DFT results

When GaAu₂Sb (R3m, no. 160) is calculated with WC, the electronic density of states near the Fermi level (within about 0.2 eV) is 0.358 states/eV per atom and the mean Fermi velocity ⟨vF⟩ is 10.19 10⁵ m/s.

When TaV3In2C2 (P3m1) is calculated with PBEsol, the electronic density of states near the Fermi level (within about 0.2 eV) is 0.626 states/eV per atom, the modulus of rigidity (Hill average) is 111.7 GPa, the E_VRH is 275.8 GPa, the elastic constant C11 is 323.1 GPa, the elastic constant C12 is 83.61 GPa and the elastic constant C13 is 113.9 GPa.

When V₅Ta (Cmmm, no. 65) is calculated with MS1, the electronic density of states near the Fermi level (within about 0.2 eV) is 1.653 states/eV per atom.

We ran LDA on Ru₆WTi (P4/mmm, no. 123) and found that its electronic density of states near the Fermi level (within about 0.2 eV) is 1.168 states/eV per atom.